In the lab, HfO2 (monoclinic, P21/c) shows a highest zone-centre phonon of 774 cm⁻¹ (highest Raman-active mode, Raman spectroscopy). At the SevenNet-l3i5 (machine-learned potential) level, tetragonal HfO2 (remark: without LO-TO splitting) shows a top zone-centre optical mode of 671 1/cm.
According to MACE-MPA-0 (machine-learned potential), tetragonal TiTaRu2 in No. 123 (remark: without LO-TO splitting) has a top zone-centre optical mode of 269 1/cm.
According to PET-MAD-S 1.6 (machine-learned potential), rhombohedral NaNbO3 in No. 160 (remark: without LO-TO splitting) has a top zone-centre optical mode of 615 1/cm.
According to MACE-MPA-0 (machine-learned potential), orthorhombic KLaHf2O6 in No. 38 (remark: without LO-TO splitting) has a top zone-centre optical mode of 763 1/cm.